First-principles data

Q: What does r²SCAN+rVV10 give for initially bare NiSi(010), in the setting Pnma, whose b is the shortest axis, after adsorbing 14.2 Br per nm² (1.13 nm² cell) (remark: a rebuilt layer, which a real surface needn't reach; the starting surface has a lower form)?
A: The mean net atomic charge (Bader) after modification, surface Si with 1 added Br neighbors is 0.87 e.